First-principles data

Crystal & Space group & Theory & Bulk modulus K [GPa] \\
\hline
Br$_{6}$RbScZn & No. 149 & PBEsol & 15 \\